Ta4VSi3 [I4/mcm] was studied in r2SCAN meta-GGA, where its magnitude of C_Q(V) equals 7.12 MHz and its highest V NQR frequency equals 1.52 MHz. Zr2ZnAl3 [P63/mmc] was studied in r2SCAN meta-GGA, where its magnitude of C_Q(Zn) equals 10.5 MHz, its highest Zn NQR frequency equals 3.16 MHz, its principal EFG component V_zz at the Al site equals 0.83 ×10²¹ V/m², its η of the EFG at Al equals 0.78, its magnitude of C_Q(Al) equals 2.96 MHz and its highest Al NQR frequency equals 0.812 MHz. Within r2SCAN+rVV10, Lu(NO3)(OH)2 [P21] is found to have a magnitude of C_Q(N) of 0.475 MHz and a highest N NQR frequency of 0.448 MHz. ScRu2Al10 [Cmcm] was studied in r2SCAN meta-GGA, where its magnitude of C_Q(Ru) equals 18.3 MHz and its highest Ru NQR frequency equals 5.27 MHz. Within r2SCAN+rVV10, CsGaHfCl6 [P-31c] is found to have a magnitude of C_Q(Ga) of 4.15 MHz, a highest Ga NQR frequency of 2.07 MHz, a principal EFG component V_zz at the Hf site of -0.29 ×10²¹ V/m², a η of the EFG at Hf of 0.00, a magnitude of C_Q(Hf) of 24.0 MHz and a highest Hf NQR frequency of 5.13 MHz. Within r2SCAN meta-GGA, Bi2AmO4Br [P4/mmm] is found to have a magnitude of C_Q(O) of 4.19 MHz, a highest O NQR frequency of 1.13 MHz, a principal EFG component V_zz at the Br site of 2.20 ×10²¹ V/m², a η of the EFG at Br of 0.00, a magnitude of C_Q(Br) of 16.5 MHz and a highest Br NQR frequency of 8.23 MHz. Within r2SCAN+U, Na2CaUCl8 [P2/m] is found to have a magnitude of C_Q(Ca) of 4.62 MHz and a highest Ca NQR frequency of 0.978 MHz. Na7Ta(SO4)6 [R-3] was studied in r2SCAN meta-GGA, where its magnitude of C_Q(S) equals 10.2 MHz and its highest S NQR frequency equals 5.09 MHz. Tl2Ag2ThTe4 [C2/m] was studied in r2SCAN+rVV10, where its magnitude of C_Q(Th) equals 848 MHz and its highest Th NQR frequency equals 250 MHz. Ca2Au3Al4Ge2 [Cmmm] was studied in r2SCAN meta-GGA, where its magnitude of C_Q(Ge) equals 33.7 MHz and its highest Ge NQR frequency equals 5.59 MHz. Within r2SCAN meta-GGA, MgNi3Ge2 [P63/mmc] is found to have a magnitude of C_Q(Ge) of 45.2 MHz and a highest Ge NQR frequency of 7.54 MHz. Within r2SCAN meta-GGA, dimanganese nitride [C2/m] is found to have a magnitude of C_Q(N) of 0.410 MHz and a highest N NQR frequency of 0.376 MHz. CaTiPt2Ga2 [P-3m1] was studied in r2SCAN meta-GGA, where its magnitude of C_Q(Ti) equals 9.93 MHz, its highest Ti NQR frequency equals 2.13 MHz, its principal EFG component V_zz at the Ga site equals 13.0 ×10²¹ V/m², its η of the EFG at Ga equals 0.00, its magnitude of C_Q(Ga) equals 53.8 MHz and its highest Ga NQR frequency equals 26.9 MHz. HfZrTiNi3PdAs4 [Pm] was studied in r2SCAN meta-GGA, where its magnitude of C_Q(Zr) equals 24.0 MHz, its highest Zr NQR frequency equals 6.58 MHz, its principal EFG component V_zz at the Ti site equals -1.82 ×10²¹ V/m², its η of the EFG at Ti equals 0.71, its magnitude of C_Q(Ti) equals 10.9 MHz and its highest Ti NQR frequency equals 2.20 MHz. In2GaF5 [C2/c] was studied in r2SCAN+rVV10, where its magnitude of C_Q(Ga) equals 28.2 MHz and its highest Ga NQR frequency equals 14.5 MHz. Within r2SCAN meta-GGA, SrGaF6 [R-3m] is found to have a magnitude of C_Q(Ga) of 7.74 MHz, a highest Ga NQR frequency of 3.87 MHz, a principal EFG component V_zz at the F site of -6.81 ×10²¹ V/m² and a η of the EFG at F of 0.23.